Simulation summary

Compound; System; Theory; Remark; Smallest pseudocubic lattice constant [Å]; bpc (apc ≤ bpc ≤ cpc) [Å]; Longest pseudocubic lattice constant [Å]
Al-doped m-HfO2 (P21/c, 6.25% cation substitution, charge-compensating vacancies at 1.56% of O sites, dopants sequentially filling neighboring cation planes normal to the polar-phase b axis); stress-free, Hf30Al2O63 cell; DFT (LDA); not checked against measurements; 5.035; 5.108; 5.220